Calculated properties

Formula & Space group & System & Theory & Remark & Result \\
\hline
neutral complex [AsCl3] in water & - & trigonal pyramidal, S = 0 & ωB97M-V/SMD//B3LYP-D4 with no outer waters & - & Wiberg bond order from As to Cl 0.89 \\
aqueous cleavage of the Si-Br bond of Si(SiH3)3-Br (a cluster model of silicon after a halogen's etch) by HO2⁻ (keeping its O-O bond) & - & explicit solvation by 3 further H2O, 1 mol dm⁻³ etchant, by an associative mechanism & PBE0-D3(BJ)/SMD//B3LYP-D4 & this method missed its lab check; rough, as its top isn't a saddle & Gibbs energy barrier at 25 °C (largest rise from the reactants or any minimum reached first) 36.1 kJ/mol; log10 of the Eyring rate per bond in s⁻¹ (25 °C, 1 mol/L of etchant) 6.5 \\
low quartz (silica) & - & H_i–As_Si center, charge +1, spin 1/2, about C1 symmetry, nucleus: O with 1 H at 0.99 Å, 1 Si at 1.68 Å and 1 As at 2.20 Å, 2.2 Å from the atom with the most spin & PBEsol on HSE06 geometries & this charge is never the stable one & isotropic ¹⁷O hyperfine coupling a -148 MHz; axial ¹⁷O hyperfine coupling b (A∥ = a + 2b) -29.4 MHz; quadrupole coupling eQVzz/h of ¹⁷O 6.00 MHz; net spin on the atom (in its Voronoi cell) 0.177 electrons \\
InGaZnO4 & P2/m & vacancy of Zn, with its cations ordered, in its lowest form at each charge & DD-r²SCAN & not checked against measurements & relaxation volume (charge -2, Fermi level at the valence band top) -1.4 Å³; relaxation volume (charge -2, Fermi level at the conduction band bottom) -8.7 Å³; slope of the formation energy with tensile biaxial strain in the (001) plane (charge -2, Fermi level at the valence band top) -149 meV/%; slope of the formation energy with tensile strain under uniaxial stress along [100] (charge -2, Fermi level at the valence band top) -36 meV/% \\
diamond cubic silicon & Fd-3m, cubic & N_Si–C_Si center, charge -1, C3v symmetry, local vibrational mode: the highest of 2, 2-fold degenerate & DFT (r2SCAN) & - & isotope shift of the harmonic wavenumber (¹³C in place of ¹²C at the defect's C) -24.7 cm-1 \\
one rhodium atom on an unsupported 1T-phase HfSe2 monolayer with one selenium vacancy on the upper side & - & in its adsorbed configuration, reached from the upper face & r²SCAN+rVV10 & this method missed its lab check & height above the sheet's mid-plane 1.54 Å \\
gas-phase fragmentation [P(SH)2]⁺ → [P(SH)]⁺ + SH & - & - & ωB97M-V//ωB97X-D3(BJ) & not checked against measurements & dissociation energy at 0 K 3.68 eV \\
pristine NiAl(110) & - & P atom (bonded to 3 H, and to Ni of the surface) of intact adsorbed PH3, adsorption density 1.08 nm⁻² & r²SCAN on r²SCAN+rVV10 geometries & - & Bader charge of P (ground state) 1.54 e; Bader charge of P (with the core hole, counting its charge) 0.21 e; adsorbate's gain of Bader electrons with the core hole (which overstates the charge transfer) 0.76 \\
Zn segregated to the Σ11 (113)[1-10] symmetric tilt GB in face-centred cubic Ir & - & dopant on Ir site, 2.72 dopant atoms/nm² & r²SCAN + Landauer transport & this method missed its lab check on pure metals' clean boundaries; may not be converged & specific resistance added to the clean boundary's 0.187 fΩ m²; specific resistance 0.471 fΩ m²; mean electron reflection probability 49.0 %; Landauer conductance per area 1.039 ×10¹⁵ S/m² \\
Te_Se point defect in a free-standing Cairo-pentagonal PdSe2 monolayer & - & - & rev-vdW-DF2 & - & most stable charge with Fermi level in mid gap 0.00 e \\
M-phase (P21/c) ZrO2 (011) film with 8 layers of metal ions and vacuum on both sides & - & bare 1×2 slab & one-shot HSE06 on r²SCAN+rVV10 orbitals and geometries & not checked against measurements; the k-mesh can miss a band edge & electron affinity (from the bulk band edge, mean of both faces) 1.71 eV \\
gas-phase dissociative ionization e⁻ + BBr3(SMe2) → BBr2(SMe2)⁺ + Br + 2 e⁻ & - & - & r²SCAN-D4//ωB97X-D3(BJ) & not checked against measurements & thermochemical threshold energy at 0 K 9.55 eV \\
gas-phase diatomic YF dissociating to Y + F & - & - & r²SCAN-D4//ωB97X-D3(BJ) & not checked against measurements; an atom's spin-orbit lowering may be too small & bond dissociation energy at 0 K 6.63 eV \\
bare Cu(111) surface & - & reaction [CH3O3S]* + Hf(NMe2)4 → NMe2* + [CH3O3S]Hf(NMe2)3* (Hf(NMe2)4 = tetrakis(dimethylamido)hafnium) at a full inhibitor layer of methanesulfonic acid (bound by MeSO3H → CH3SO3* + ½ H2; 5.4 per nm²), at a gas pressure of 10 Pa, in a 1.48 nm² simulation cell & transition-state theory on rev-vdW-DF2//r²SCAN+rVV10 & not checked against measurements; a lower path may exist; a surface atom is drawn up, over an unknown barrier; includes a rearrangement of the surface; no saddle was found; the product can fall back, so it assumes a further step that takes 1 s; the products lie above the transition state; the reference layer relaxed to a lower form; with estimated vibrations & log10 of the net rate per site in s⁻¹, ignoring competing reactions (150 °C) -10.4; log10 of the net rate per site in s⁻¹, ignoring competing reactions (250 °C) -12.0; log10 of the net rate per site in s⁻¹, ignoring competing reactions (350 °C) -13.0 \\
gaseous GaMe2(CH2SiMe3) & - & name: dimethyl(trimethylsilylmethyl)gallium & ωB97M-V//ωB97X-D3(BJ) & not checked against measurements; the ion is at best metastable & adiabatic electron affinity -0.04 eV; anion vertical detachment energy 0.74 eV \\
antipolar Pbca HfO2 (010) slab in vacuum (6 cation layers) & - & indexed to lattice parameters 10.0, 5.2 and 5.0 Å, clean slab with relaxed in-plane lattice vectors, areas of the bulk-truncated slab & one-shot HSE06 on r²SCAN+rVV10 orbitals and geometries & not checked against measurements; the k-mesh can miss a band edge & electron affinity (from the bulk band edge, mean of both faces) 3.89 eV \\